First-principles data

## rock-salt LiH
AM05 results
formation energy: -0.4 eV per atom
experiment: formation enthalpy -21.666 kcal/mol (NaCl type)